Calculated properties

| Crystal | Symmetry | System | lab value | Functional | Remark | Result |
|---|---|---|---|---|---|---|
| Ni1 O6 Ru1 Sr2 | Fm-3m | - | - | DFT-HSE06 | - | magnitude of the largest Ni magnetic moment within atomic spheres 1.76 μ_B; magnitude of the largest Ru magnetic moment within atomic spheres 1.23 μ_B; magnitude of the largest O magnetic moment within atomic spheres 0.12 μ_B |
| La4IrIn | C2/c | - | - | DFT-r2SCAN | - | electric field gradient Vzz at Ir 40.5 ×10²¹ V/m²; asymmetry parameter η of the Ir EFG tensor 0.24; modulus of the iridium nuclear quadrupole coupling e²Qq/h 798 MHz; highest pure quadrupole resonance frequency of iridium 403 MHz |
| Ag1 Au1 Hf1 Zr1 | P4mm | - | - | DFT-r2SCAN | - | electric field gradient Vzz at Hf 13.4 ×10²¹ V/m²; modulus of the hafnium nuclear quadrupole coupling e²Qq/h 1092 MHz; highest pure quadrupole resonance frequency of hafnium 234 MHz |
| Co1 Cu1 Mn1 O4 | P4_122 | - | - | r2SCAN with spin–orbit coupling | - | magneto-crystalline anisotropy energy density K_MCA -0.040 MJ/m³; magneto-crystalline anisotropy energy E_MCA -0.017 meV per magnetic atom |
| film of YSi2(103) (I4_1/amd) on GeO2(10-10) (P3_121) | - | - | - | r2SCAN+rVV10 | this method failed a lab check: work of separation | work of separation 1.71 J/m^2 |
| Br5 Cu1 Tl1 | C2/c | - | - | r2SCAN+rVV10 shifted to the HSE06 gap | - | α at 589 nm (direct transitions only) 29 per μm |
| F1 N1 Zn2 | Pna2_1 | - | - | DFT-r2SCAN | - | rms vibrational amplitude of Zn in the a direction at 298 K 0.116 Å; rms displacement of Zn along the b axis at 298 K 0.123 Å; r.m.s. amplitude of thermal vibration of Zn along the c-axis at T = 298 K 0.113 Å; rms vibrational amplitude of N in the a direction at 298 K 0.096 Å; rms displacement of N along the b axis at 298 K 0.115 Å; r.m.s. amplitude of thermal vibration of N along the c-axis at T = 298 K 0.101 Å |
| CuCoZrS4 | Imma | electrons | - | HSE06 with spin–orbit coupling | - | thermopower at 600 K for a doping level of 1e+18 cm⁻³ -551 μV K⁻¹; thermopower at 600 K for a doping level of 1e+19 cm⁻³ -360 μV K⁻¹; thermopower at 600 K for a doping level of 1e+20 cm⁻³ -205 μV K⁻¹; thermopower at 600 K for a doping level of 1e+21 cm⁻³ -100 μV K⁻¹ |
| Pt2Si(100) (I4/mmm)/BaMg2Bi2(10-11) (P-3m1) interface | - | - | - | r2SCAN+rVV10 with HSE06 band edges | this method failed a lab check: a barrier's change between two metals on one substrate | Schottky barrier height for holes 0.11 eV |
| Amm2 BaTiO3(100) on Pnnm Bi2O2S(011) | - | - | - | r2SCAN+rVV10 with HSE06 band edges | this method missed its lab check | conduction-band edge of BaTiO3 above that of Bi2O2S 1.25 eV |
| Co1 Ni1 P1 | F-43m | - | - | DFT-r2SCAN | - | CIELAB a* 1; CIELAB yellow-blue coordinate b* 8 |
| Ir2 Nb3 Rh1 | P4/mmm | - | - | DFT-r2SCAN | - | electric field gradient Vzz at Ir 5.44 ×10²¹ V/m²; asymmetry parameter η of the Ir EFG tensor 0.00; modulus of the iridium nuclear quadrupole coupling e²Qq/h 107 MHz; highest pure quadrupole resonance frequency of iridium 53.7 MHz |
| a-SiO2 on top of Si0.5Ge0.5(001) | - | - | - | r2SCAN with HSE06 band edges | the glass was annealed by switching bonds; this method missed its lab check | valence band offset (barrier for holes) 3.99 eV; barrier from the valence band of Si0.5Ge0.5 to the conduction band of SiO2 3.18 eV |
| CaTiTeO6 | P312 | Te on Ti's site, in the growth that favours it most | - | r2SCAN with HSE06 band edges | further charges may be stable | charge-state +2 formation energy (EF at the VB maximum) -4.49 eV; charge-state +1 formation energy (EF at the VB maximum) -1.30 eV; charge-state 0 formation energy (EF at the VB maximum) 1.55 eV |
| Cs4 S10 U3 | Cmcm | - | - | r2SCAN+rVV10 | - | Cs 5p PDOS per atom integrated over occupied states 6.0; Cs 5p-band center vs. VBM (occupied states) -7.36 eV; U 6d PDOS per atom integrated over occupied states 2.8; U 5f PDOS per atom integrated over occupied states 2.8; U 5f-band center vs. VBM (occupied states) -1.17 eV; S 3p PDOS per atom integrated over occupied states 4.5 |
| Ge1 Mn2 W1 | I4/mmm | - | - | DFT-r2SCAN | - | antiferromagnetic-to-paramagnetic transition temperature 675 K; TMF 869 K; Curie–Weiss θ 440 K; magnon band width 215 meV; spin-wave velocity vsw (maximum) 29 km/s |
| M-YTaO4 | C2/c | W on Ta's site, in the growth that favours it most | - | r2SCAN with HSE06 band edges | further charges may be stable | charge-state +1 formation energy (EF at the VB maximum) -3.58 eV; charge-state 0 formation energy (EF at the VB maximum) 0.44 eV; charge-state -1 formation energy (EF at the VB maximum) 5.17 eV; charge-state -2 formation energy (EF at the VB maximum) 10.69 eV |
| Pt3 Rh1 Sr2 | R-3m | - | - | DFT-r2SCAN | - | electric field gradient Vzz at Pt -26.6 ×10²¹ V/m²; asymmetry parameter η of the Pt EFG tensor 0.14 |
| Ba4 Ga1 Zn2 | R-3m | - | - | DFT-r2SCAN | - | asymmetry parameter η of the Zn EFG tensor 0.00; asymmetry parameter η of the Ga EFG tensor 0.00 |
| CrIr2Pd | R-3m | - | - | DFT-r2SCAN | - | electric field gradient Vzz at Ir 4.62 ×10²¹ V/m²; asymmetry parameter η of the Ir EFG tensor 0.55 |
| Ge5 La8 Pt1 | I-4 | - | - | DFT-r2SCAN | - | electric field gradient Vzz at Pt -59.9 ×10²¹ V/m²; asymmetry parameter η of the Pt EFG tensor 0.00 |
| Fe3 Ir1 P8 | P2/m | 193Ir Mössbauer spectrum | - | DFT-r2SCAN | - | quadrupolar splitting for Ir 6.55 mm/s; electric field gradient Vzz at Ir 38.3 ×10²¹ V/m²; asymmetry parameter η of the Ir EFG tensor 0.84 |
| LiYF4 | I41/a | - | shear modulus = 32 GPa, Young's modulus = 75 GPa (tetragonal, single crystal, 300 K), C12 = 60.9 GPa (tetragonal, single crystal, 298 K) | vdW-DF-cx | - | aggregate shear modulus 31.6 GPa; Young's modulus (isotropic average) 84.1 GPa; elastic stiffness c12 53.1 GPa |
| Bi1 Mn2 O6 | P-31m | - | - | r2SCAN with spin–orbit coupling | - | magneto-crystalline anisotropy energy density K_MCA -0.21 MJ/m³; magneto-crystalline anisotropy energy E_MCA -0.066 meV per magnetic atom |